According to GGA-PBE, O8V3W (Pmmm) has a near-Fermi-level density of states (DOS, window half-width ≈ 0.4 eV) of 0.511 states/eV per atom and a spin polarization near the Fermi level of 72.10 %.